Simulation summary

| crystal | space group | case | functional | remark | result |
|---|---|---|---|---|---|
| Ca1 In1 Rh1 | Pnma, #62 | geometry optimized at the r²SCAN level, axis convention b < a < c | r2SCAN+SOC | - | specific Sharvin conductance, (001) plane 0.449 ×10¹⁵ S/m²; specific Sharvin conductance, (100) plane 0.433 ×10¹⁵ S/m²; specific Sharvin conductance, (010) plane 0.504 ×10¹⁵ S/m²; specific Sharvin conductance, (110) plane 0.524 ×10¹⁵ S/m²; specific Sharvin conductance, (101) plane 0.431 ×10¹⁵ S/m²; specific Sharvin conductance, (011) plane 0.515 ×10¹⁵ S/m² |
| initially bare Si0.5Ge0.5(100), with buckled dimers (p(2×2)), after adsorbing 9.8 F per nm² | - | periodic surface cell, 1.23 nm² in area | HSE06//r2SCAN+rVV10 | a rebuilt layer, which a real surface needn't reach; one random arrangement of the alloy; r2SCAN+rVV10 missed its lab check on level shifts | shift of the vacuum level from the unmodified surface, relative to the potential deep in the slab 1.00 eV |
| reaction Ni(tmeda)Cl2* → Ni(CH3N(CH2)CH2CH2N(CH3)CH3)Cl2* + H* on Al/Ni-terminated NiAl(110) precovered with 6.1 Cl per nm² | - | 1.64 nm² cell, tmeda: tetramethylethylenediamine | harmonic transition-state theory on rev-vdW-DF2 | this method missed its lab check on clean surfaces' barriers; the search may have missed a lower arrangement of the layer; the barrier may be too low, as DFT didn't follow the whole path; any barrier to entering the layer is left out; may be too fast, as any rise to the separated fragments isn't counted | decadic logarithm of the reactive sticking coefficient at 300 °C in the absence of blocking by the layer 0.0 |
| gas-phase dissociative ionization e⁻ + AuMe3(PMe3) → AuMe2(PMe3) + CH3⁺ + 2 e⁻ | - | - | ωB97M-V//ωB97X-D3(BJ) | not checked against measurements | thermochemical threshold at 0 K 12.21 eV |